DFT results

P2S3Zr3 (space group P-62m), -1.5% uniaxial strain along [0001] / PET-OMAD-S (machine-learned potential) / energy relative to the unstrained cell: 1.832 meV/atom / uniaxial stress, positive in tension: -2.030 GPa
AsGaInP (space group Pm) / DFT-r2SCAN / calculated band gap: 0.75 eV
h-BN (space group P63/mmc), +1% uniaxial strain along [1-100] / rev-vdW-DF2 / mean electron effective mass: 0.52 m_e
T2 phase B2SiW5 / DFT-PBE / density of states within about 0.4 eV of the Fermi level: 0.521 states/eV per atom
rhombohedral GeTe, at 2 GPa / optB88-vdW / calculated smallest direct gap: 0.684 eV
Mg2O5Zn3 (space group Imm2) / DFT-r2SCAN / mean electron effective mass: 0.28 m_e
ReW3 (space group Immm), +0.8% uniaxial strain along [010] / DFT-r2SCAN / lattice constant a: 3.143 Å / lattice constant b: 4.497 Å / lattice constant c: 8.903 Å / density: 19.47 g/cm³ / mean distance to the nearest neighbour: 2.717 Å / shortest distance from W to its first shell of neighbours: 2.710 Å
fcc Sb / DFT-PBEsol (remark: doubtful) / mean Fermi velocity: 14.01 10⁵ m/s